We ran ωB97X-D3(BJ) on gaseous LaCl2 (name: lanthanum dichloride) and found that its ZPE correction is 0.047 eV.

We ran transition-state theory on optB88-vdW//r2SCAN+rVV10 on the reaction [C2H3O2]* + AlMe3 → Me* + [C2H3O2]AlMe2* (AlMe3 = trimethylaluminium) at a full inhibitor layer of acetic acid (bound by AcOH + OH* → C2H3O2* + H2O; 5.4 per nm²), less one molecule per cell, on amorphous Al2O3 with 7.2 OH per nm² (1.11 nm² cell, gas at 10 Pa) (remark: not checked against measurements; a chelated product may be lower; one patch of a glass that a learned potential made; other bonds change too; the product can fall back, so it assumes a further step that takes 1 s; the reference layer relaxed to a lower form; the slab has a lower form; with estimated vibrations) and found that its log10 of the site-normalized net reaction rate in s⁻¹ at 150 °C, with competing channels neglected is -12.7, its log10 of the site-normalized net reaction rate in s⁻¹ at 250 °C, with competing channels neglected is -11.1 and its log10 of the site-normalized net reaction rate in s⁻¹ at 350 °C, with competing channels neglected is -11.8.

We ran CCSD(T)//ωB97X-D3(BJ) on O atom loss from gaseous ReO2 to form ReO (remark: not checked against measurements; a ground state's spin is unsure; lacks the spin-orbit correction) and found that its bond dissociation energy at 0 K is 6.80 eV.

When a Hf atom (bonded to 4 N, and to 2 O of the surface) of intact adsorbed Hf(NMe2)4 on bare m-HfO2(-111) surface (0.76 nm⁻² coverage) is calculated with PBEsol ΔSCF on r2SCAN+rVV10 geometries (remark: its lab check passed, but had no case like this; less sure for a transition metal in a compound), the Hf 4f7/2 chemical shift referenced to the substrate's own Hf 4f7/2 line is -0.95 eV.

When the reactant complex of the gas-phase protolysis Rh(acac)(cod) + HI → Rh(cod)I + Hacac (singlet; Hacac: acetylacetone (enol), acac: acetylacetonate, cod: 1,5-cyclooctadiene) is calculated with ωB97X-D3(BJ), the ΔS(298 K, 1 bar) relative to separated reactants is -140.9 J/(mol K), the Rh–H distance for the extra bond between the two reactants is 1.95 Å, the Mayer bond order for the additional inter-reactant Rh-H bond is 0.14 and the q_Hirshfeld (first reactant fragment) is 0.12 e.

When [Sb(HO2)(OH)5]- (solvent: water) (octahedral, singlet, ligand bound by 1 O, protonated at O; ligand, in any protonation state: peroxide) is calculated with B3LYP-D4/C-PCM with no outer waters, the harmonic wavenumber of the highest-frequency mode is 3778 cm-1.

When the removal of one surface atom as TiCl(g) on TiN(111), with a full layer of O in the places of the next N, after adsorbing 3.2 Cl per nm² (A = 0.93 nm² per surface cell) is calculated with RPBE//r2SCAN+rVV10 (remark: not checked against measurements; a rebuilt layer, which a real surface needn't reach; an upper bound), the ΔE_rem (minimum over sites found, any ligands supplied by the surface) is 7.04 eV.

We ran r2SCAN+rVV10 on a 5-atom Au cluster on bare TiC(100) (lowest heaped or upright form) and found that its shortest Au-Au bond length in the cluster is 2.62 Å, its d_min to surface C is 2.07 Å, its Bader charge transfer from the cluster to the support (positive when the cluster loses electrons) is -0.56 e, its net spin magnetization of the cluster by Hirshfeld partitioning is 0.0 μB and its cluster–support adhesion energy, E_adh (gas-phase cluster fixed in the adsorbed geometry as reference, positive for binding) is 6.77 eV.

We ran DD-PBE0 on amorphous gallium zinc oxide (1:5 Ga:Zn) with one O replaced by F (O site, original bond lengths 1.84 Å (Ga) and 1.96, 2.06, 2.15 Å (Zn)) (remark: a learned potential made the glass; not checked against measurements; one site in one model) and found that its reaction energy ΔE for V_O (charge 0) + ½F2 → filled site (charge +1) with EF at the conduction band minimum (negative if favourable) is -3.45 eV and its reaction energy ΔE for V_O (charge +2) + ½F2 → filled site (charge +1) with EF at the conduction band minimum (negative if favourable) is -6.05 eV.

We ran ωB97M-V/SMD//B3LYP-D4 on Si-Si bond oxidation by HOCl in water (silicon cluster model SiH(SiH3)2-SiH3) (oxidation by a one-step mechanism, 1 mol dm⁻³ etchant, 3 explicit water molecules added) (remark: this method missed its lab check) and found that its Gibbs free energy of association of the separated reactants into the reactant complex at 25 °C is 27.6 kJ mol⁻¹, its Gibbs energy of the transition state relative to the separated reactants (2 Si-O bonds form, Si-Si breaks and O-Cl breaks, 25 °C) is 107.3 kJ/mol and its Gibbs free energy of the product complex relative to the separated reactants at 25 °C is -381.2 kJ mol⁻¹.

When the transformation of CH3C(O)OOH plus SiH2(OH)(SnH3) into CH3COOH plus SiH2(OH)(OSnH3) under aqueous conditions (in pure water, 1 M undissociated molecules, continuum solvation only) is calculated with ωB97M-V/C-PCM//B3LYP-D4 (remark: checked against only a few measurements), the Gibbs free energy of reaction at 25 °C is -452.4 kJ mol⁻¹.

When the reaction Si-N + HF → Si-F + H-N of one molecule with one Si-N bond in silicon-rich hydrogenated amorphous silicon nitride (SiN:H) with 13% H (modelled as Si52N56H16) (at one 1.75 Å bond picked for a low transition state, with the attacked Si bonded to 3 N and 1 Si, and the leaving N to 3 Si at angles of 113° and 116° to the bond, before the molecule comes) is calculated with r2SCAN+rVV10 (remark: the glass is a bond-switching model), the Bader charge on the attacked Si atom is 2.25 e and the Bader charge on the leaving N atom is -2.31 e.

When the etch step (*Si)SiF3 + F2(g) → *SiF + SiF4(g) (F2 breaking the last Si-Si back bond; once the site has reacted with 2 F2; Ge in place of one of the site's Si neighbours) on (2×1)-reconstructed Si(100) carrying one F on every dimer atom (A = 1.18 nm² per surface cell) is calculated with RPBE//r2SCAN+rVV10 (remark: not checked against measurements), the energy change of reaction, separated reactants to products after desorption is -7.75 eV.

We ran ωB97M-V//ωB97X-D3(BJ) on the gas-phase dissociation Cl2O⁻ (much stretched) → ClO⁻ + Cl (remark: not checked against measurements) and found that its 0 K dissociation energy is 1.75 eV.

When tetragonal (P42/nmc) Hf0.5Zr0.5O2 with Al on 6.25% of the cation sites and compensating vacancies on 1.56% of the O sites (clamped to the polar phase's (111) plane at +3% biaxial strain, in its own lowest orientation, one quasi-random Hf15Zr15Al2O63 cell) is calculated with r2SCAN+rVV10 (remark: the tetragonal cell is distorted, and is tetragonal only on average), the density ρ is 7.828 g/cm3 and the effective polar phonon frequency is 229 cm-1.

We ran DD-PBE0 on HSE06 geometries on an As–vacancy defect pair (As_Si–V_C) in 4H-SiC (4H polytype, charge +2, spin 1/2, on the hexagonal site of C and the hexagonal site of Si, about C3v symmetry, nucleus: As with 3 C at 1.95 Å, part of the defect and with the most spin) and found that its eQV_zz/h at the ⁷⁵As nucleus is -73.7 MHz and its local spin population from Voronoi analysis is 0.218 electrons.